Calculated properties

Crystal; Space group; Theory; Result
cubic Al₅S₈; F4̄3m; r²SCAN; K 72.5 GPa
orthorhombic CuScGeSe₃; Cmcm; r²SCAN; "Cu-site V_zz 1.11 ×10²¹ V/m²; η of the EFG at Cu 0.26; Cu quadrupolar coupling constant C_Q (absolute value) 5.88 MHz; highest Cu NQR frequency 2.97 MHz; Sc-site V_zz -1.26 ×10²¹ V/m²; η of the EFG at Sc 0.53"
La3Mg2In; P4/mmm; r²SCAN; "absorption cross section per particle volume (C_abs/V) for a small sphere immersed in water, 400 to 700 nm 18 μm²/μm³; absorption cross section per particle volume (C_abs/V) for a small sphere immersed in water, 700 to 1350 nm 4.8 μm²/μm³"
BaZrZnAs3; P21/m; r2SCAN+rVV10; "5p orbital population per Ba atom (occupied states) 6.0; centroid of the occupied Ba 5p PDOS (E_F = 0) -13.08 eV; 4d orbital population per Zr atom (occupied states) 2.9; 3d orbital population per Zn atom (occupied states) 10; centroid of the occupied Zn 3d PDOS (E_F = 0) -7.05 eV; 4s orbital population per As atom (occupied states) 1.7"